{"formula": "a-InGaZnO (In:Ga:Zn = 1:3:6)", "case": "Zn atom (bonded to 4 O; 3.70 Å from the defect) at interstitial H (charge -1; as H on metal; nearest metals Zn at 1.6 Å, Zn at 1.7 Å, Zn at 2.8 Å, Zn at 2.8 Å and Ga at 2.9 Å)", "xc": "DFT-r2SCAN", "remark": "not checked against measurements; a learned potential made the glass; usually not the lowest form at this charge; includes a lasting rearrangement of the glass; without the cell's charged background, about 0.2 eV higher per unit of positive charge; with the core hole its sign may differ", "initial-state contribution to the Zn 1s binding energy shift from the average over Zn atoms in the defect-free film [eV]": -0.02, "Zn 1s binding energy shift without final-state effects, relative to the same atom in the absence of the defect [eV]": -0.10}